Simulation summary

[HSE] ordered Mg₀.₅Hg₀.₅Se (No. 1), neutral Se vacancy defect (Vac(Se)) (site 2 of 4), periodic cell with 32 atoms: mean outward NN displacement Δr around the defect = -0.098 angstrom, largest atomic shift in the host crystal = 1.714 angstrom
[HSE] Pt₂Cu₅Ge (No. 55), neutral Cu-on-Ge antisite (Cu(Ge)), periodic cell with 32 atoms: mean density of states in a window of roughly ±0.4 eV centred on E_F = 0.224 states/eV per atom
[BEEF-vdW] Ca₃RhGa₃Ge₂(101̄0) (No. 189), slab thickness = 11.9 Å (remark: doubtful: it includes the strain energy of another functional's geometry): surface energy per unit area = 0.84 J m⁻²
[r²SCAN] AuCu3In (Imma), (001) surface, 6.4 Å film: average nearest-neighbor distance = 2.488 angstrom, slab thickness between the outermost nuclei = 4.758 angstrom, shortest interatomic contact = 2.382 angstrom
[optPBE-vdW] TiCoSi₄ (No. 166): mean density of states in a window of roughly ±0.4 eV centred on E_F = 0.344 states/eV per atom
[GGA-PBEsol] SrCuBi (No. 187), Sn at the Bi position (Sn(Bi)), 1-in-8 replacement (remark: doubtful): mean density of states in a window of roughly ±0.4 eV centred on E_F = 0.321 states/eV per atom
[HISS] CsBH₄(001) (No. 216), slab thickness = 14.4 Å: electron affinity = 0.58 eV
[rev-vdW-DF2] HfTiS₂Se₂ (No. 10), sheet, N = 2 layers: mean density of states in a window of roughly ±0.2 eV centred on E_F = 0.133 states/eV per atom
[DFT-LDA] GeAl₂O₄ (No. 40), neutral Ge vacancy defect (Vac(Ge)), periodic cell with 42 atoms: total magnetization of the cell = 0.000 μB
[HISS] Fr₂AsCl₅ (No. 107), neutral Cl vacancy defect (Vac(Cl)) (site 2 of 2), periodic cell with 32 atoms: theoretical occupied-unoccupied gap = 2.577 eV, total magnetization of the cell = 1 μB, largest single-site spin moment (m_max) = 0.381 μB
[HSE] K₂Pt(111) (No. 225), slab thickness = 8.6 Å: theoretical bandgap energy = 2.09 eV
[PBEsol+D3] Ga₂Al₅PAs₆ (No. 8), neutral P-on-Ga antisite (P(Ga)) (next to 3 As and 1 P), 28-site supercell, all Δμ = 0 relative to the elemental phases (remark: doubtful: it includes the strain energy of another functional's geometry): ΔE_f = 2.27 eV